First-principles data

With r²SCAN, we obtain for B substituting for Si at the coincidence interface of tetragonal WSi2(110) with Ti-terminated TiN(111) (one solute atom per 0.71 nm², matched at 4:9 surface cells, rotated by 0.2°, TiN strained by 1.2% and 0.4%) (remark: not checked against measurements; an idealized interface, with no sites tried inside the TiN; the conductor would break within itself first) a ΔE_seg (substitutional site in bulk WSi2 → TiN fracture surface, < 0 if bound) of 0.51 eV.